crystal	symmetry	method	remark	result
Cd2SnMgO4	P4mm	GGA-PBE	-	lattice constant a 4.010 Å; lattice constant c 7.623 Å; density 5.850 g/cm³; mean distance to the nearest neighbour 2.153 Å; shortest distance from Cd to its first shell of neighbours 2.261 Å; longest distance from Cd to its first shell of neighbours 2.288 Å
Al1 Ga1 In2 O6	P$\bar{6}$m2	GGA-PBEsol	without LO-TO splitting	top optical phonon 717 cm⁻¹